Calculated properties

At the r2SCAN with HSE06 band edges level, Se on Zn's site in Zn3BeSe4 (space group P-43m) (remark: further charges may be stable) shows a number of unpaired electrons in the +2 charge state of 0.00, a number of unpaired electrons in the +1 charge state of 1, a number of unpaired electrons in the 0 charge state of 0.00 and a number of unpaired electrons in the -2 charge state of 0.00.
At the r2SCAN with HSE06 band edges level, Al at the Zr position in Fr2ZrW3O12 (space group C2) (remark: further charges may be stable) shows a number of unpaired electrons in the +2 charge state of 1 and a number of unpaired electrons in the -1 charge state of 0.00.
At the r2SCAN with HSE06 band edges level, the Al vacancy in ordered Ga0.875Al0.125P (space group F-43m) (remark: further charges may be stable) shows a number of unpaired electrons in the +1 charge state of 0.00, a number of unpaired electrons in the -2 charge state of 1 and a number of unpaired electrons in the -3 charge state of 0.00.
At the r2SCAN with HSE06 band edges level, vanadium at the Li position in antifluorite lithium oxide shows a number of unpaired electrons in the +4 charge state of 0.00, a number of unpaired electrons in the +3 charge state of 1, a number of unpaired electrons in the +2 charge state of 2, a number of unpaired electrons in the +1 charge state of 3, a number of unpaired electrons in the 0 charge state of 4 and a number of unpaired electrons in the -1 charge state of 5.
According to r2SCAN with HSE06 band edges, Sc on Sr's site in SrSc2S4 (space group Pnma) (remark: further charges may be stable) has a number of unpaired electrons in the +1 charge state of 0.00 and a number of unpaired electrons in the 0 charge state of 1.
At the r2SCAN with HSE06 band edges level, Al at the Si position in SrTiSiO5 (space group C2/c) shows a number of unpaired electrons in the +3 charge state of 2, a number of unpaired electrons in the 0 charge state of 1 and a number of unpaired electrons in the -1 charge state of 0.00.
At the r2SCAN+rVV10 with HSE06 band edges level, the Zn vacancy in ordered Mg0.25Hg0.25Zn0.5Se (space group I-42m) (remark: further charges may be stable) shows a number of unpaired electrons in the +2 charge state of 0.00, a number of unpaired electrons in the 0 charge state of 0.00, a number of unpaired electrons in the -1 charge state of 1 and a number of unpaired electrons in the -2 charge state of 0.00.
At the r2SCAN+rVV10 with HSE06 band edges level, Te on Cd's site in CdZn2Te3 (space group Cc) shows a number of unpaired electrons in the +2 charge state of 0.00, a number of unpaired electrons in the +1 charge state of 1, a number of unpaired electrons in the 0 charge state of 0.00, a number of unpaired electrons in the -1 charge state of 1 and a number of unpaired electrons in the -2 charge state of 0.00.
At the r2SCAN with HSE06 band edges level, the Ag vacancy in CaAgScS3 (space group P2_1/m) (remark: further charges may be stable) shows a number of unpaired electrons in the 0 charge state of 1 and a number of unpaired electrons in the -1 charge state of 0.00.
According to r2SCAN with HSE06 band edges, antisite Hg on the Cd sublattice in ordered Hg0.5Cd0.5O (space group C2/m) (remark: The perfect crystal gains by a distortion that a defect or a carrier set off in another calculation, so it is probably unstable at 0 K, and these numbers are for the undistorted form) has a number of unpaired electrons in the +1 charge state of 1 and a number of unpaired electrons in the 0 charge state of 0.00.
At the r2SCAN+rVV10 with HSE06 band edges level, a substitutional Se dopant in fibrous red phosphorus (space group P-1) (atomic position 2i: 0.29, 0.37, 0.33) shows a number of unpaired electrons in the +1 charge state of 0.00, a number of unpaired electrons in the 0 charge state of 1 and a number of unpaired electrons in the -1 charge state of 0.00.
According to r2SCAN with HSE06 band edges, P at the Si position in BeZnSi2As4 (space group I-4) (Wyckoff 2d, x = 0, y = 0.5, z = 0.75) has a number of unpaired electrons in the +1 charge state of 0.00, a number of unpaired electrons in the 0 charge state of 1 and a number of unpaired electrons in the -1 charge state of 0.00.